Simulation summary

| compound | functional | remark | result |
|---|---|---|---|
| single Re atom on Se-deficient freestanding monolayer InSe, one Se atom removed from the top surface | RPBE on r2SCAN+rVV10 geometries | not checked against measurements; a trap on the path costs more to leave; from below, a trap on the path costs more to leave; assumes that the spin changes freely; leaving the opening costs more | barrier to pass through the sheet from where it lands (from above) 0.72 eV; barrier to pass through the sheet from where it lands (from below) 0.94 eV |
| isolated Cd atom on substrate-free 1T-HfSe2 single layer with a cross-layer Se vacancy pair on nearest-neighbour top and bottom sites | HSE06+rVV10 on r2SCAN+rVV10 geometries | not checked against measurements; the empty opening is metastable | barrier to pass through the sheet from where it lands 1.21 eV; barrier to pass through the sheet from its deepest site 1.29 eV |
| isolated Sr atom on substrate-free 1T-PtSe2 single layer with a cross-layer Se vacancy pair on nearest-neighbour top and bottom sites | rev-vdW-DF2 on r2SCAN+rVV10 geometries | not checked against measurements; leaving the opening costs more | barrier to pass through the sheet from where it lands 1.60 eV |
| one Ca atom on unsupported monolayer 1H-MoS2 with a 21.8° tilt boundary of pentagon-heptagon pairs, Mo-Mo bonded | RPBE on r2SCAN+rVV10 geometries | not checked against measurements; the saddle is unconfirmed | barrier to pass through the sheet from where it lands 5.53 eV |